Simulation summary

When tetragonal Y3In2Al [P4/mmm] is calculated with r2SCAN, the absorption of a small sphere in water (400 to 700 nm) is 13 μm²/μm³ and the absorption of a small sphere in water (700 to 1350 nm) is 3.5 μm²/μm³.
When CsSr(N3)3 [C2/c] is calculated with r2SCAN, the field gradient Vzz (Cs) is -6.19 ×10²¹ V/m², the field gradient's asymmetry (Cs) is 0.44, the quadrupole coupling size (Cs) is 0.514 MHz, the highest NQR line (Cs) is 0.108 MHz, the field gradient Vzz (Sr) is -2.07 ×10²¹ V/m² and the field gradient's asymmetry (Sr) is 0.73.